{"compound": "tetragonal PtNb₂Ti", "space_group": "P4₂/mmc, #131", "method": "r²SCAN", "ε_2 at 0.5 eV excluding the intraband (Drude) term": 104, "ε_2 at 0.75 eV excluding the intraband (Drude) term": 67, "ε_2 at 1 eV excluding the intraband (Drude) term": 56, "ε_2 at 1.25 eV excluding the intraband (Drude) term": 51, "ε_2 at 1.5 eV excluding the intraband (Drude) term": 51, "ε_2 at 2 eV excluding the intraband (Drude) term": 33}
{"compound": "As2SeS2", "space_group": "R-3m", "method": "r2SCAN+rVV10", "valence-band separation E_v1 − E_v2 [eV]": 0.28}
{"compound": "orthorhombic SnAu₃Ag₄", "space_group": "Immm, #71", "method": "r²SCAN", "Drude plasma energy ħΩ_p [eV]": 7.08, "square root of the mean-square Fermi velocity [×10⁵ m/s]": 10.8, "ρ_0 × λ [×10⁻¹⁶ Ω m²]": 10.9, "minimum plasma energy ħω_p [eV]": 6.18, "maximum plasma frequency [eV]": 7.73, "ρ_0λ along the best axis [×10⁻¹⁶ Ω m²]": 9.16}
{"compound": "tetragonal SrCoCmO₄", "space_group": "I4mm, #107", "method": "HSE06", "largest absolute local magnetic moment on Cm (within atomic spheres) [μ_B]": 6.44}
{"compound": "tetragonal Al₂Co₃Mo", "space_group": "P4/mmm, #123", "method": "r²SCAN", "Mo 4d electron count per atom (filled states)": 5.3, "mean energy of the filled molybdenum 4d states measured from the Fermi level [eV]": -2.96, "Co 3d electron count per atom (filled states)": 7.9, "mean energy of the filled cobalt 3d states measured from the Fermi level [eV]": -2.41, "Al 3p electron count per atom (filled states)": 2.4, "mean energy of the filled aluminum 3p states measured from the Fermi level [eV]": -4.40}
{"compound": "LiTaH4", "space_group": "P4/mmm", "method": "r²SCAN", "Drude plasma energy ħΩ_p [eV]": 3.15, "square root of the mean-square Fermi velocity [×10⁵ m/s]": 7.27, "ρ_0 × λ [×10⁻¹⁶ Ω m²]": 39.6, "minimum plasma energy ħω_p [eV]": 1.20, "maximum plasma frequency [eV]": 3.76, "ρ_0λ along the best axis [×10⁻¹⁶ Ω m²]": 28.4}
{"compound": "cubic InPd₆Y₁₂", "space_group": "Im-3, #204", "method": "r²SCAN", "average volume of yttrium atoms by Bader partitioning [Å3]": 21.0, "average volume of palladium atoms by Bader partitioning [Å3]": 31.6, "average volume of indium atoms by Bader partitioning [Å3]": 48.9}
{"compound": "tetragonal Ga₂Co₅Mn", "space_group": "I4/mmm, #139", "method": "r²SCAN", "spectral extent of optical hyperbolicity [eV]": 0.00, "average interband dielectric loss factor ε″ over the 800–2500 nm band": 34}